DFT results

Ni(CO)2/δ-Ni2Si(100) (Ni-terminated, axes b < a < c) / RPBE//rev-vdW-DF2 (remark: the same calculation in rev-vdW-DF2 missed its lab check) / formation energy relative to Ni(s), CH4(g), H2O(g) and H2(g): 2.81 eV
AlH3Cl/Rh(111) / r2SCAN+rVV10//rev-vdW-DF2 (remark: the same calculation in rev-vdW-DF2 missed its lab check; the slab's lower magnetic state isn't used) / formation energy relative to Al(s), HCl(g) and H2(g): -4.85 eV
Al(CH3)2/Mo(321) / rev-vdW-DF2 (remark: this method missed its lab check) / formation energy relative to Al(s), CH4(g) and H2(g): -0.84 eV
cyclo[C(C)CCHC(CC)CHCH] adsorbed on Ru(0001) precovered with 9.8 O per nm², slab cell with a surface area of 1.02 nm² / optB88-vdW//rev-vdW-DF2 (remark: the same calculation in rev-vdW-DF2 missed its lab check on clean surfaces; the layer rearranges into a higher form than its reference, and a lower one may exist) / E_form using CH4 gas and H2 gas as references: 13.75 eV / adsorption energy relative to that on the clean surface (positive = destabilized): 3.43 eV
low-density amorphous InGaZnO4 (5.53 g/cm³) with one O atom replaced by F, Fermi level at E_c, reference states 1/2 F2 and 1/2 O2, first shell of the O site before defect formation: Zn 1.82 Å, Ga 1.90 Å, In 2.21 Å, In 2.49 Å / HISS (remark: a learned potential made the glass; not checked against measurements; one site in one model) / E_form, charge state +1: 0.36 eV
Ir(211) surface with adsorbed Ir(acac)2, acac: acetylacetonate / RPBE//rev-vdW-DF2 (remark: the same calculation in rev-vdW-DF2 missed its lab check) / formation energy relative to Ir(s), CH4(g), H2O(g) and H2(g): 12.05 eV
PO adsorbed on the Al/Sc-terminated Al3Sc(111) surface / RPBE//rev-vdW-DF2 (remark: the same calculation in rev-vdW-DF2 missed its lab check) / ΔE_form with H2O, PH3 and H2 gases as the energy reference: -0.67 eV
water molecule taken up intact or as two OH groups by an amorphous oxide of indium, gallium and zinc in the atomic ratio 2:3:1, at a site beside a void where it rests at charge 0 as two hydroxyls, with O bonded to Ga at 1.85 Å, Ga at 2.09 Å, and O bonded to Ga at 1.91 Å, Zn at 2.09 Å, Fermi level at the conduction band minimum, against water vapour / DD-PBE0 (remark: a learned potential made the glass; not checked against measurements, and a related check on crystals missed; without dispersion; one site in one model) / E_form, charge state 0: -0.60 eV
N occupying the oxygen site in amorphous 10:1:1 In-Ga-Zn oxide, O site, original bond lengths 1.84 Å (Ga), 2.04 Å (In), 2.14 Å (In), Fermi energy at the CBM, relative to ½N2 and ½O2 / HSE06 (remark: a learned potential made the glass; not checked against measurements, and a related check on crystals missed; one site in one model) / E_form, charge state +1: 5.22 eV / E_form, charge state -1: 4.02 eV
one N atom replacing one O atom in a-Ga2O3, O site originally coordinated by three Ga at 1.84, 1.84 and 1.91 Å, Fermi level at the CBM, relative to ½N2 and ½O2 / HSE06 (remark: a learned potential made the glass; not checked against measurements, and a related check on crystals missed; a single hole may be bound too weakly; one site in one model; may include the glass's own relaxation) / E_form, charge state 0: 4.26 eV
N(CH3)2 adsorbed on Cu(111) / rev-vdW-DF2 (remark: this method missed its lab check) / ΔE_form with CH4, NH3 and H2 gases as the energy reference: 1.94 eV
an O vacancy near the interface of SiO2 on Si(001), 5.4 Å into the amorphous SiO2 from interface 2, at a site bonded to 2 Si, Fermi level at the VBM of Si, against O2 molecules / HSE06 (remark: one site in one model; not checked against measurements) / E_form(q = 0): 4.83 eV